DFT results

crystal	space group	functional	unscreened Drude ħω_p [eV]	minimum unscreened ħω_p over polarizations [eV]	first (lowest) plasmon energy [eV]	solar absorptivity of the opaque material [%]	visible light transmission (VLT) through a 10 nm film [%]	spectral extent of optical hyperbolicity [eV]
Sn3IrS8	C2/m, no. 12	r2SCAN+rVV10	1.63	1.13	19.95	71	64	0.00